1. Ir2 Ni1 (#71): r²SCAN volume-normalised absorption cross-section of a small spherical particle in water over 400–700 nm 7.7 μm²/μm³, volume-normalised absorption cross-section of a small spherical particle in water over 700–1350 nm 2.0 μm²/μm³
2. LiPd2Sn (Fm-3m): r²SCAN N(E<sub>F</sub>) 0.37 per eV per atom